AuIrSr2 [Fm-3m]; PBE; volume per atom: 25.6 Å³ per atom
AuNb5Sb2 [P-4m2]; PBEsol; volume per atom: 18.2 Å³ per atom